Simulation summary

Sr5Zn6 (space group Cmmm), neutral Zn vacancy (site 1 of 3), 33-atom cell / r2SCAN+SOC / DOS within ~0.4 eV of EF: 0.799 states/eV per atom
Ni3Hf (space group Pmmn) / HISS / DOS within ~0.4 eV of EF: 0.285 states/eV per atom
In2AuTi (space group P4/mmm) / HISS / DOS within ~0.4 eV of EF: 0.449 states/eV per atom
Co2NiCu5 (space group Pmm2), neutral Co-on-Cu antisite (site 4 of 5), 32-atom cell / r2SCAN+rVV10 / DOS within ~0.4 eV of EF: 0.610 states/eV per atom / DOS spin polarization near EF: -46.77 % / net spin magnetic moment per cell: 17.34 μB / maximum local spin moment: 1.947 μB
MoW2NbTe8 (space group Pmm2), antimony-for-tellurium substitution (SbTe) (next to 1 Nb and 2 W), 1 in 16 / LDA / DOS within ~0.4 eV of EF: 0.390 states/eV per atom
RuSn2 (space group I4/mcm), Ge substituting for Sn, 25% Ge / MS-B86bl / DOS within ~0.4 eV of EF: 0.639 states/eV per atom
Heusler GaNi2Zr (space group Fm-3m) / PBEsol / DOS within ~0.4 eV of EF: 0.721 states/eV per atom
InLa2CaO (space group P4/mmm) / TM / DOS within ~0.4 eV of EF: 0.576 states/eV per atom
PtCr4Mo (space group F-43m) / HSE06 / DOS within ~0.4 eV of EF: 0.749 states/eV per atom
Nb3Au (space group Pm-3n), Ca substituting for Nb, 1 in 24 / r2SCAN+SOC / DOS within ~0.4 eV of EF: 1.040 states/eV per atom
Al2CuZr (space group C2/m), neutral copper antisite on the aluminum site (CuAl), 36-atom cell / r2SCAN / DOS within ~0.4 eV of EF: 0.385 states/eV per atom
Sr2AuAl7 (space group P4mm), Zn substituting for Al (site 1 of 5), 1 in 28 / HISS / DOS within ~0.4 eV of EF: 0.245 states/eV per atom
Al4NiPt3Sr2 (space group P-4m2), neutral aluminum-site vacancy (VAl) (site 1 of 3), 30-atom cell / PBEsol / DOS within ~0.4 eV of EF: 0.509 states/eV per atom
ordered Zr0.25Ti0.75PtSi (space group Pm) / rMS-RPBEl / DOS within ~0.4 eV of EF: 0.375 states/eV per atom
MgPd2Ag (space group P4/mmm), neutral Mg vacancy, 32-atom cell / HSE06 / DOS within ~0.4 eV of EF: 0.230 states/eV per atom
Zr2BTe (space group P63/mmc), neutral Zr vacancy, 32-atom cell / HSE12s / DOS within ~0.4 eV of EF: 0.394 states/eV per atom
Ta4Hf3C7 (space group P-1), tungsten-for-hafnium substitution (WHf) (site 2 of 2), 1 in 6 / PBEsol / DOS within ~0.4 eV of EF: 0.289 states/eV per atom
ZrCuGe (space group Pnma) / PBEsol / DOS within ~0.4 eV of EF: 0.437 states/eV per atom
Fe2Gd (space group Fd-3m), neutral interstitial carbon (C_i), 24-atom cell / r2SCAN / DOS within ~0.4 eV of EF: 0.755 states/eV per atom / DOS spin polarization near EF: -46.79 % / net spin magnetic moment per cell: 85.04 μB / maximum local spin moment: 6.556 μB
CuRh5Sc2B2 (space group P4/mbm), neutral copper antisite on the rhodium site (CuRh) (4-fold site), 40-atom cell / SCAN+rVV10 / DOS within ~0.4 eV of EF: 0.448 states/eV per atom
PdPtFe2Si2 (space group P4mm), zinc-for-iron substitution (ZnFe), 1 in 8 / rMS-RPBEl / DOS within ~0.4 eV of EF: 0.485 states/eV per atom / DOS spin polarization near EF: -52.31 % / net spin magnetic moment per cell: 11.86 μB / maximum local spin moment: 2.419 μB
Cr2TiW2N5 (space group P3m1), neutral W vacancy (site 1 of 2), 40-atom cell / PBEsol (remark: doubtful) / DOS within ~0.4 eV of EF: 0.612 states/eV per atom / DOS spin polarization near EF: 7.32 % / net spin magnetic moment per cell: 0.854 μB / maximum local spin moment: 1.601 μB
ordered La3Sn0.5Ge0.5 (space group P4/mmm), neutral germanium-site vacancy (VGe), 32-atom cell / r2SCAN / DOS within ~0.4 eV of EF: 1.180 states/eV per atom
NiCo2FeSe6 (space group R3), zinc-for-cobalt substitution (ZnCo) (site 1 of 2), 1 in 6 / PBEsol / DOS within ~0.4 eV of EF: 0.699 states/eV per atom / DOS spin polarization near EF: -9.07 % / net spin magnetic moment per cell: 3.874 μB / maximum local spin moment: 1.226 μB
Ag2GeSbS4 (space group Pmn21), N substituting for S (site 2 of 3), 1 in 16 / SOGGA (remark: doubtful: the cells may differ in a second way, such as a distortion that only some of them made, so their differences needn't come from the stated change) / DOS within ~0.4 eV of EF: 0.141 states/eV per atom
Al7Cu (space group P1), neutral copper antisite on the aluminum site (CuAl) (next to 12 Al), 32-atom cell / HSE06 / DOS within ~0.4 eV of EF: 0.285 states/eV per atom
α-MoB2 (space group P6/mmm), nitrogen-for-boron substitution (NB), 12.5% N / vdW-DF3-opt2 / DOS within ~0.4 eV of EF: 0.353 states/eV per atom
Mn5Si3-type Y5Si3, lead-for-silicon substitution (PbSi), 1 in 12 / v2-sregTM / DOS within ~0.4 eV of EF: 0.629 states/eV per atom
AlFeRu2 (space group P4/mmm), mercury-for-aluminum substitution (HgAl), 1 in 8 / PBEsol / DOS within ~0.4 eV of EF: 0.783 states/eV per atom / DOS spin polarization near EF: -1.04 % / net spin magnetic moment per cell: 23.3 μB / maximum local spin moment: 2.598 μB
Mn2AsSb (space group P-6m2), Bi substituting for Sb, 11.1% Bi / r2SCAN / DOS within ~0.4 eV of EF: 0.463 states/eV per atom / DOS spin polarization near EF: 1.66 % / net spin magnetic moment per cell: 58.2 μB / maximum local spin moment: 3.407 μB
HfTa5N6 (space group P-3m1) / HISS / DOS within ~0.4 eV of EF: 0.224 states/eV per atom
TiIrPt2 (space group P4/mmm), Au substituting for Pt, 1 in 16 / r2SCAN / DOS within ~0.4 eV of EF: 0.483 states/eV per atom